DFT results

Crystal & Symmetry & Theory & Remark & Result \\
\hline
AuPt₃La₄Ge₈ & #8 & DFT-r2SCAN & - & density ρ 9.282 g/cc; avg. NN distance r_NN 2.691 Å; cell length a 8.902 Å; lattice constant b 8.891 Å; c lattice constant 8.955 Å; lattice angle β of the conventional cell 104.4 ° \\
SnPbCdZnK₄ & #8 & DFT-PBEsol & - & density ρ 3.820 g/cc; avg. NN distance r_NN 3.174 Å; cell length a 8.379 Å; lattice constant b 10.85 Å; c lattice constant 6.314 Å; lattice angle β of the conventional cell 91.18 ° \\
Zn₈Au₃AgZr₄ & #44 & DFT-r2SCAN & - & density ρ 9.724 g/cc; avg. NN distance r_NN 2.729 Å; cell length a 6.360 Å; lattice constant b 8.735 Å; c lattice constant 9.755 Å; average distance d_avg from Au to the 12 nearest atoms 2.886 Å \\
Te₄O₄SeS₃ & #8 & HSE06+D3 & - & density ρ 5.151 g/cc; avg. NN distance r_NN 2.099 Å; cell length a 8.928 Å; lattice constant b 7.144 Å; c lattice constant 8.372 Å; lattice angle β of the conventional cell 115.2 ° \\
Mg₂Ca₂SrBa₃ & #71 & DFT-r2SCAN & - & density ρ 2.794 g/cc; avg. NN distance r_NN 3.720 Å; average distance d_avg from Sr to the 4 nearest atoms 4.175 Å; average distance d_avg from Ca to the 4 nearest atoms 3.552 Å \\
Sr2ZnSb2 & Cmc21 & DFT-PBEsol & - & density ρ 5.159 g/cc; avg. NN distance r_NN 2.960 Å; cell length a 4.628 Å; lattice constant b 17.28 Å; c lattice constant 7.795 Å; average distance d_avg from Zn to the 4 nearest atoms 2.798 Å \\
Sr3CaCu2Sb2 & P-4m2 & DFT-r2SCAN & - & density ρ 4.815 g/cc; avg. NN distance r_NN 3.328 Å; cell length a 5.488 Å; c lattice constant 7.714 Å; average distance d_avg from Sr to the 8 nearest atoms 3.371 Å; average distance d_avg from Ca to the 8 nearest atoms 3.305 Å \\
Li3Ag6Au2 & C2/m & DFT-r2SCAN & - & density ρ 9.711 g/cc; avg. NN distance r_NN 2.816 Å; cell length a 8.963 Å; lattice constant b 4.079 Å; c lattice constant 10.30 Å; lattice angle β of the conventional cell 105.3 ° \\
TaNb & R-3m & DFT-r2SCAN & - & density ρ 12.28 g/cc; avg. NN distance r_NN 2.834 Å; cell length a 5.342 Å; c lattice constant 13.49 Å; average distance d_avg from Nb to the 6 nearest atoms 2.690 Å; average distance d_avg from Ta to the 6 nearest atoms 3.008 Å \\
Pt6Al3In5Si & R3 & DFT-r2SCAN & - & density ρ 11.20 g/cc; avg. NN distance r_NN 2.583 Å; cell length a 7.631 Å; c lattice constant 16.34 Å; average distance d_avg from In to the 11 nearest atoms 2.964 Å; average distance d_avg from Al to the 11 nearest atoms 2.912 Å \\
Y₅LaP₆ & #12 & DFT-r2SCAN & - & density ρ 4.482 g/cc; avg. NN distance r_NN 2.837 Å; cell length a 7.041 Å; lattice constant b 12.20 Å; c lattice constant 7.041 Å; lattice angle β of the conventional cell 109.5 ° \\
Ag₄V₂Ti & #107 & DFT-r2SCAN & - & density ρ 8.252 g/cc; avg. NN distance r_NN 2.769 Å; average distance d_avg from Ti to the 14 nearest atoms 2.964 Å; average distance d_avg from V to the 14 nearest atoms 2.965 Å \\
Pd₂PtIrCo₄Si₄ & #121 & DFT-r2SCAN & - & density ρ 9.679 g/cc; avg. NN distance r_NN 2.350 Å; cell length a 5.455 Å; c lattice constant 10.94 Å; average distance d_avg from Pt to the 4 nearest atoms 2.375 Å; average distance d_avg from Ir to the 4 nearest atoms 2.327 Å \\
PbSn₃Se₂Te₂ & #42 & DFT-r2SCAN & - & density ρ 6.458 g/cc; avg. NN distance r_NN 2.959 Å; cell length a 8.766 Å; lattice constant b 12.48 Å; c lattice constant 9.178 Å; average distance d_avg from Pb to the 6 nearest atoms 3.174 Å \\
K₄Cs₄TeSe₃ & #107 & DFT-r2SCAN & - & density ρ 3.462 g/cc; avg. NN distance r_NN 3.413 Å; cell length a 7.609 Å; c lattice constant 17.44 Å; average distance d_avg from Se to the 9 nearest atoms 3.634 Å; average distance d_avg from Te to the 9 nearest atoms 3.707 Å \\
NdIrInAl3Ga & Fmmm & DFT-PBEsol & not the ground state & density ρ 7.495 g/cc; avg. NN distance r_NN 2.693 Å; cell length a 8.756 Å; lattice constant b 8.762 Å; c lattice constant 13.91 Å; average distance d_avg from Ga to the 3 nearest atoms 2.606 Å \\
Zn₃Cd₂TeSSe₃ & #6 & DFT-PBEsol & - & density ρ 5.427 g/cc; avg. NN distance r_NN 2.463 Å; cell length a 7.121 Å; lattice constant b 4.136 Å; c lattice constant 17.14 Å; lattice angle β of the conventional cell 97.71 ° \\
MgZn2CoF8 & P-1 & DFT-r2SCAN & - & density ρ 4.453 g/cc; avg. NN distance r_NN 1.996 Å; cell length a 4.673 Å; lattice constant b 5.619 Å; c lattice constant 5.623 Å; average distance d_avg from Mg to the 6 nearest atoms 1.989 Å \\
Ru₄YAs₁₂ & #204 & DFT-r2SCAN & - & density ρ 7.473 g/cc; avg. NN distance r_NN 2.493 Å; cell length a 8.521 Å; average distance d_avg from As to the 4 nearest atoms 2.502 Å \\
NaLi₂Ba₃SbBi₂ & #38 & DFT-PBEsol & - & density ρ 5.484 g/cc; avg. NN distance r_NN 3.264 Å; cell length a 5.019 Å; lattice constant b 14.14 Å; c lattice constant 8.432 Å; average distance d_avg from Na to the 12 nearest atoms 3.613 Å \\
Cu₈Ta₂CdMg & #115 & DFT-r2SCAN & - & density ρ 10.22 g/cc; avg. NN distance r_NN 2.555 Å; average distance d_avg from Mg to the 16 nearest atoms 2.877 Å; average distance d_avg from Cd to the 16 nearest atoms 2.901 Å \\
Nb₄Si₄BiSb₃ & #107 & DFT-r2SCAN & - & density ρ 7.881 g/cc; avg. NN distance r_NN 2.710 Å; cell length a 5.192 Å; c lattice constant 16.54 Å; average distance d_avg from Sb to the 9 nearest atoms 3.070 Å; average distance d_avg from Bi to the 9 nearest atoms 3.070 Å \\
BiSn₂In₂Sb & #6 & DFT-r2SCAN & - & density ρ 7.324 g/cc; avg. NN distance r_NN 3.046 Å; average distance d_avg from Sb to the 6 nearest atoms 3.056 Å; average distance d_avg from Bi to the 6 nearest atoms 3.130 Å \\
Ni₂Y₇TeSe & #44 & DFT-r2SCAN & - & density ρ 5.572 g/cc; avg. NN distance r_NN 2.899 Å; cell length a 3.859 Å; lattice constant b 15.37 Å; c lattice constant 9.510 Å; average distance d_avg from Te to the 7 nearest atoms 3.156 Å \\
In4Au8Bi3Sb & Fmm2 & DFT-r2SCAN & - & density ρ 12.06 g/cc; avg. NN distance r_NN 2.854 Å; cell length a 8.817 Å; lattice constant b 11.24 Å; c lattice constant 15.46 Å; average distance d_avg from Bi to the 6 nearest atoms 2.949 Å \\
Bi₈Mg₄Ca₃Ba & #107 & DFT-r2SCAN & - & density ρ 6.724 g/cc; avg. NN distance r_NN 3.145 Å; cell length a 6.493 Å; c lattice constant 23.74 Å; average distance d_avg from Ba to the 12 nearest atoms 3.742 Å; average distance d_avg from Ca to the 12 nearest atoms 3.676 Å \\
InAlSi₂S₆ & #149 & HSE06+D3 & - & density ρ 3.079 g/cc; avg. NN distance r_NN 2.215 Å; cell length a 6.049 Å; c lattice constant 6.643 Å; average distance d_avg from In to the 6 nearest atoms 2.640 Å; average distance d_avg from Al to the 6 nearest atoms 2.474 Å \\
InGaSb2Se2Te4 & Pm & rev-vdW-DF2 & - & density ρ 6.212 g/cc; avg. NN distance r_NN 2.828 Å; cell length a 7.368 Å; lattice constant b 4.155 Å; c lattice constant 19.47 Å; lattice angle β of the conventional cell 100.3 ° \\
Mg₄HgCdS₄Se₂ & #6 & DFT-r2SCAN & - & density ρ 3.897 g/cc; avg. NN distance r_NN 2.499 Å; cell length a 7.138 Å; lattice constant b 4.126 Å; c lattice constant 10.35 Å; lattice angle β of the conventional cell 103.3 ° \\
Ga₁₀Fe₂TaHf & #139 & DFT-r2SCAN & - & density ρ 8.995 g/cc; avg. NN distance r_NN 2.526 Å; cell length a 5.742 Å; c lattice constant 13.09 Å; average distance d_avg from Ta to the 12 nearest atoms 2.840 Å; average distance d_avg from Hf to the 12 nearest atoms 2.862 Å \\
AuCuAg₇ & #8 & DFT-r2SCAN & - & density ρ 11.21 g/cc; avg. NN distance r_NN 2.775 Å; cell length a 9.617 Å; lattice constant b 2.923 Å; c lattice constant 11.69 Å; lattice angle β of the conventional cell 113.7 ° \\
Ag₄Y₄SeS₃Te₄ & #6 & DFT-HSE06 & - & density ρ 5.852 g/cc; avg. NN distance r_NN 2.786 Å; cell length a 7.890 Å; lattice constant b 4.544 Å; c lattice constant 11.95 Å; lattice angle β of the conventional cell 102.8 ° \\